A neutral platinum-site vacancy (next to 4 Ga and 8 Pt) in tetragonal NbPt6Ga (No. 123) (32-atom cell) was studied in r2SCAN+SOC, where its near-Fermi-level density of states (DOS, window half-width ≈ 0.4 eV) equals 0.410 states/eV per atom.
rhombohedral Ag3Cu4 (No. 166) was studied in DFT-r2SCAN, where its a equals 2.740 Å, its unit-cell edge length c equals 45.67 Å, its density equals 9.694 g/cm³, its average nearest-neighbor distance ⟨d_NN⟩ equals 2.594 Å and its smallest interatomic separation equals 2.495 Å.
a (001)-oriented monoclinic V10Mo surface (No. 12) (11.2 Å film) was studied in HISS, where its near-Fermi-level density of states (DOS, window half-width ≈ 0.2 eV) equals 0.908 states/eV per atom.
a (110)-oriented tetragonal InSb surface (No. 136) (8.4 Å film) was studied in DFT-r2SCAN, where its WF equals 4.83 eV. In the lab, InSb (F-43m) shows a work function of 4.75 eV (single crystal, (110) face, n-type).
Within DFT-PBEsol, the (100) surface of Pt2GeSi (Pmc21) (9.1 Å film) is found to have a WF of 4.91 eV.
Within DFT-PBEsol, the (100) surface of Mn2Fe3 (C2/m) (5.7 Å film) is found to have an average nearest-neighbor distance ⟨d_NN⟩ of 2.345 Å, a film thickness (nucleus to nucleus) of 4.443 Å and a smallest interatomic separation of 2.313 Å.
Within r2SCAN+rVV10, a (110)-oriented orthorhombic CaBiO2I surface (No. 63) (10.5 Å film) is found to have a calculated lowest direct band-gap energy E_dir of 3.479 eV.
a (100)-oriented tetragonal Hf4Ru3Ir surface (No. 139) (6.8 Å film) was studied in HISS (remark: doubtful: it includes the strain energy of another functional's geometry), where its surface energy equals 2.52 J m⁻².
The (010) surface of W2MoVO8 (Cmm2) (6.8 Å film) was studied in DFT-HSE06, where its EA equals 5.44 eV.
Within HISS, a (100)-oriented orthorhombic perovskite NaFeF3 surface (8.5 Å film) is found to have a calculated E_g of 4.54 eV.
Within N12, a (100)-oriented monoclinic Zn4Ga5Al2 surface (No. 12) (10.4 Å film) is found to have a calculated E_g of 0.00 eV.
A neutral oxygen-site vacancy in trigonal LaIrSbO6 (No. 149) (27-atom cell) was studied in r2SCAN-L, where its near-Fermi-level density of states (DOS, window half-width ≈ 0.4 eV) equals 0.351 states/eV per atom, its spin polarization near the Fermi level equals -45.17 %, its total spin magnetic moment of the cell equals 3 μB and its maximum spin magnetic moment on a single atom equals 0.671 μB.